C2H5AgN2O5 (P21/c), (100) surface, ending in H (out of CH2) over H, H, C, N, O, CH (out of CH2) and H, from the bulk band edges by HSE06 -> ionization potential 5.54 eV
Cs₃Zr₇BCl₂₀ (R-3c, rhombohedral), (0001) surface, outermost layer 5 Cl (out of ZrCl₁₂), subsurface 3 Zr, Cs₃BCl₆, Cl, 3 Zr and ZrCl₁₂, from the bulk band edges by HSE06 -> ionization potential 5.71 eV